Calculations on a pair made of a B substitutional on Si and a P substitutional on Si in low quartz (SiO₂) (q = 0, point group C1) with RPBE at r2SCAN's lattice yield a mean separation of the defect's boron atom from 3 neighbouring oxygen atoms of 1.389 angstrom and a length of the shortest P–O bond at the defect center of 1.478 angstrom.
With PBEsol at r2SCAN's lattice, we obtain for a pair made of a B substitutional on Mg and a F substitutional on O in rock-salt MgO (defect charge +1, Cs point symmetry) a mean separation of the defect's boron atom from 3 neighbouring oxygen atoms of 1.526 angstrom and a length of the shortest F–Mg bond at the defect center of 2.005 angstrom.